DFT (PBE) run on Ti2SiGe (C2/m, No. 12), (001) biaxial strain, ε∥ = +2.4%, ε⊥ = 0 finished: lowest ω_opt(Γ) (< 0 if imaginary) = 65.98 cm-1
PET-OMat-S (machine-learned potential) run on PbSi3Ge4 (P3m1) finished: lowest ω_opt(Γ) (< 0 if imaginary) = 33.47 cm-1